First-principles data

We ran WC on monoclinic PdV5(100) surface (C2/m, monoclinic) (13.3 Å film) (remark: doubtful: it includes the strain energy of another functional's geometry) and found that its specific surface energy is 3.33 J m⁻².